Measurements on unstrained Be (P63/mmc) find a band gap of 0 eV (a metal, no gap).
Task: estimate the r²SCAN result for hexagonal beryllium (P63/mmc) (+2.4% [0001] uniaxial strain).
Answer: computed energy gap 0.0 eV